{"formula": "TeMoO6", "sg": "P4/mbm", "case": "at 15 GPa", "xc": "DFT-PBEsol", "computed Eg^dir [eV]": 0.727}
{"formula": "TiVO4", "sg": "P21/c", "case": "+0.5% biaxial strain in the (001) plane", "xc": "DFT (LDA)", "maximum spin magnetic moment on a single atom [μ_B]": 0.802, "E_strain [meV atom⁻¹]": 0.489, "mean biaxial stress (tension positive) [GPa]": 2.025}
{"formula": "InMn2NaTe4", "sg": "I-42m, No. 121", "case": "uniaxial [110] strain of +1.5%", "xc": "DFT-PBE", "maximum spin magnetic moment on a single atom [μ_B]": 4.133, "E_strain [meV atom⁻¹]": 0.545, "uniaxial tensile stress (negative in compression) [GPa]": 0.346}
{"formula": "PdCo3", "sg": "Imm2, No. 44", "case": "uniaxial [100] strain of -2%", "xc": "MEAM (force field)", "E_strain [meV atom⁻¹]": 4.822, "uniaxial tensile stress (negative in compression) [GPa]": -6.366}
{"formula": "ordered Cd0.5Mg0.5Se", "sg": "P3m1, No. 156", "xc": "DFT-PBEsol", "remark": "without LO-TO splitting", "highest-frequency Γ mode without LO–TO splitting [cm⁻¹]": 269}
{"formula": "AsFeO3", "sg": "R3m, No. 160", "xc": "DFT-PBE", "harmonic mean of the directional hole effective masses [m0]": 1.560, "maximum spin magnetic moment on a single atom [μ_B]": 3.765}
{"formula": "GeTiO4", "sg": "Pmmm, No. 47", "case": "constrained to the GeSiO4 lattice", "xc": "DFT-HSE06", "computed Eg^dir [eV]": 3.559}
{"formula": "Hf2PbBaO6", "sg": "P4/mmm, No. 123", "xc": "DFT-PBE", "remark": "doubtful: it includes the strain energy of another functional's geometry", "E_f [eV atom⁻¹]": -2.88}
{"formula": "KAu5", "sg": "P6/mmm", "xc": "revPBE", "average DOS within approximately ±0.2 eV of the Fermi level [states/eV per atom]": 0.200}
{"formula": "Ga2In2As3Sb", "sg": "P3m1, No. 156", "xc": "DFT (LDA)", "remark": "doubtful: it includes the strain energy of another functional's geometry", "E_f [eV atom⁻¹]": -0.14}
{"formula": "BAl2NP2", "sg": "P3m1", "xc": "MS2", "remark": "doubtful: the gap is so narrow that the bands may be inverted", "harmonic mean of the directional hole effective masses [m0]": 0.394}
{"formula": "SnW3S5Se3", "sg": "P3m1, No. 156", "case": "uniaxial [11-20] strain of -4.5%", "xc": "GFN1-xTB (tight binding)", "remark": "doubtful: it relaxed to a cell whose proportions differ from the given one's by over 8%", "volume per atom [Å³ per atom]": 17.4}
{"formula": "PbSnSSe", "sg": "Pm, No. 6", "case": "uniaxial [010] strain of -0.75%", "xc": "rev-vdW-DF2", "remark": "doubtful: the k-points may have missed a band edge, or a crossing of bands", "harmonic mean of the directional hole effective masses [m0]": 0.377}
{"formula": "ordered Ge0.5Si0.5O2", "sg": "C2, No. 5", "case": "ε_biax = +2.4% in the (001) plane, all other strains zero", "xc": "DFT (LDA)", "computed Eg [eV]": 4.34}
{"formula": "V2AgLaO6", "sg": "P4/mmm, No. 123", "xc": "DFT-PBEsol", "average DOS within approximately ±0.2 eV of the Fermi level [states/eV per atom]": 0.289, "spin polarisation near the Fermi level [%]": 58.85, "maximum spin magnetic moment on a single atom [μ_B]": 1.008}
{"formula": "AgCu5I6", "sg": "Pm", "xc": "PBE+D3+SOC", "computed Eg^dir [eV]": 1.137}